DFT results

[r2SCAN] Al at the Au Σ11 (113) symmetric tilt GB with [1-10] tilt axis (fcc), substituting for Au 1.4 Å from the boundary plane, one solute atom per 0.71 nm² (remark: this method missed its lab check): impurity segregation energy with respect to the substitutional position in bulk Au (negative = attractive) = -0.12 eV